At the WC level, WNb [Cmmm, No. 65] shows a computed bandgap of 0.00 eV.
According to r2SCAN, ordered Mg0.25Zn0.75O [P3m1, No. 156] (under biaxial strain of +1% in the (0001) plane) has a mean atomic volume of 12.0 Å³/atom.
At the PBEsol level, magnesium metagermanate [R32, No. 155] (under biaxial strain of +2.4% in the (0001) plane) shows a ΔE vs. the undeformed cell of 12.61 meV atom⁻¹ and a mean biaxial stress (tension positive) of 8.772 GPa.
At the r2SCAN level, RbK2Mn3F9 [P63/mmc] shows a magnetic moment of 0.00 Bohr magnetons per atom.